{"formula": "tetragonal Sr₂TiSnO₆", "sg": "I4/m, no. 87", "xc": "DFT (LDA)", "remark": "doubtful: it includes the strain energy of another functional's geometry", "energy of mixing ΔE_mix (reference states: SrTiO₃ and SrSnO₃, both in space group I4/mcm) [meV atom⁻¹]": 4.255}